Q: What does DFT (r2SCAN) give for an O atom (bonded to 2 Ga and 1 Zn; to 2 Ga and 2 Zn without the defect; 2.74 Å from the defect) at an O vacancy holding two H (charge 0; as two H on metals; the missing O was bonded to 1 In and 2 Ga; nearest metals Ga at 2.0 Å, Ga at 2.0 Å, In at 2.4 Å, Zn at 2.9 Å and Zn at 3.0 Å) in amorphous InGaZnO4 (remark: not checked against measurements; a learned potential made the glass; with the core hole its sign may differ)?
A: The initial-state O 1s core-level binding energy shift relative to the O average in the defect-free film is -0.26 eV and the initial-state oxygen 1s core-electron binding energy minus that of the same atom without the defect is -0.16 eV.